First-principles data

Calculations on lutetium-doped wurtzite AlN (8.33% of cation sites) (fully relaxed Al44Lu4N48 supercell, one special quasi-random structure) with r²SCAN+rVV10 (remark: this method missed its lab check) yield a thickness-mode electromechanical coupling coefficient kt² of 9.1 %.
With r²SCAN, we obtain for gallium-doped wurtzite Al0.67Sc0.33N (16.7% of cation sites) ((0001) epitaxial film, -2% biaxial strain, alloy modeled by one Al24Sc16Ga8N48 SQS) (remark: the same calculation in r2SCAN+rVV10 missed its lab check) a thickness-mode electromechanical coupling coefficient kt² of 7.7 %.
With r²SCAN+rVV10, we obtain for wurtzite GaN with Gd on 16.7% of the cation sites ((0001) film at -1% biaxial strain, one quasi-random Ga40Gd8N48 cell) (remark: not checked against measurements) a thickness-mode electromechanical coupling coefficient kt² of 2.8 %.
Calculations on scandium-doped wurtzite GaN (33.3% of cation sites) ((0001) epitaxial film, +1% biaxial strain, alloy modeled by one Ga32Sc16N48 SQS) with LDA (remark: not checked against measurements) yield a thickness-mode electromechanical coupling coefficient kt² of 15.8 %.